Formula  Space group  Case  Functional  Result
TaSi<sub>3</sub>C<sub>4</sub>  Amm2  -  revTPSS  density of states within about 0.2 eV of the Fermi level 0.262 states/eV per atom
HgSnSeTe  Amm2  -  DFT-LDA  density of states within about 0.2 eV of the Fermi level 0.379 states/eV per atom; mean Fermi velocity 9.538 10⁵ m/s
LiMoPO  Pmma  ε<sub>biax</sub> = +2.4% in the (100) plane  vdW-DF2  density of states within about 0.2 eV of the Fermi level 0.670 states/eV per atom
Ni<sub>2</sub>AuAgIn<sub>4</sub>  P2/m  -  r²SCAN+rVV10  density of states within about 0.2 eV of the Fermi level 0.390 states/eV per atom
AuCo<sub>2</sub>Sn<sub>2</sub>  Pmma  -  GGA-PBEsol  density of states within about 0.2 eV of the Fermi level 0.658 states/eV per atom; spin polarisation near the Fermi level -16.44 %; largest spin moment on one atom 0.359 μB
La3SnO2  I4/mmm  -  HSE  density of states within about 0.2 eV of the Fermi level 0.257 states/eV per atom
Hf<sub>2</sub>TlC  P6<sub>3</sub>/mmc  [0001] axis strained by +3%, remaining dimensions unchanged  v2-sregTM  density of states within about 0.2 eV of the Fermi level 0.240 states/eV per atom
NbRuIrCu  Pmmm  ε<sub>biax</sub> = -1.2% in the (001) plane  revTPSS  density of states within about 0.2 eV of the Fermi level 0.916 states/eV per atom; mean Fermi velocity 2.813 10⁵ m/s; energy relative to the unstrained cell 5.056 meV/atom; mean in-plane stress, positive in tension -4.770 GPa